First-principles data

When germanium migrating along Si(I)–Si(I)–O at the interface between (110)-oriented silicon and SiO<sub>2</sub> (model D, entry 15 with Si–Si distance of 2.33 Å and Si–O–Si angle of 128°) is calculated with HSE06 (CP2K, on a learned potential's structure, auxiliary basis: admm-tz2p), the energy change ΔE of the diffusion jump is 0.870 eV.

When the formation of H<sub>3</sub>Sn–AlH–OH from AlH and H<sub>3</sub>Sn–OH by insertion is calculated with CCSD(T) at the basis limit, the activation barrier for insertion is -42.78 kJ mol⁻¹ and the reaction energy ΔE is -274.75 kJ mol⁻¹.

When the O/Cu(111) system at an applied strain of +2.7% is calculated with RPA (GPAW, free layers: 2, layers: 4), the adsorption energy E<sub>ads</sub> of O at 1/4 monolayer is -1.87 eV and the energy of adsorption of additional oxygen from 1/4 up to 1/2 monolayer coverage is -0.33 eV.

When Si diffusion at the SiO<sub>2</sub>/Si(001) interface via the O–Si⁴⁺–O path (model A, hop around site 16, ∠Si–O–Si = 140° and 162°) is calculated with DFT-HSE06, the formation energy (reference: atom in c-Si) is 2.78 eV, the energy change ΔE of the diffusion jump is 1.15 eV and the E<sub>m</sub> is 2.30 eV.